First-principles data

r2SCAN gives a (11$\bar{2}$0)-oriented Li$_{2}$Pd surface [No. 191] an E$_{surf}$ of 0.83 J m-2. PBEsol predicts that Tm$_{2}$Ni$_{4}$InGa [No. 25] has a mean atomic volume of 16.0 Å^3/atom.